First-principles data

amorphous SiO2 surface at a coverage of 4.1 OH per nm², C atom (in a molecule with no bond to the surface; bonded to 3 H and C) of intact adsorbed EtCOOH, at a coverage of 0.69/nm² by r2SCAN ΔSCF on r2SCAN+rVV10 geometries (remark: its lab check passed, but had no case like this; one small patch, and a learned potential made the glass; the surface is metastable, as it has a lower form) -> core-level C 1s binding energy (from the vacuum level of the adsorbate-free surface, calibrated to one measured line) 289.97 eV